When a tin-for-gallium substitution complexed with a fluorine-for-oxygen substitution in β-Ga2O3 (charge 0, on the O site with 3 Ga at 1.84 to 1.94 Å and the Ga site with 6 O at 1.94 to 2.07 Å, atom: Sn with 5 O at 2.12 to 2.37 Å and 1 F at 2.70 Å, part of the defect) is calculated with PBEsol ΔSCF on r2SCAN geometries (remark: such values missed their lab check, which had only other elements), the Sn 3d binding energy minus that of tin substituting for gallium in charge state +1 is -1.57 eV.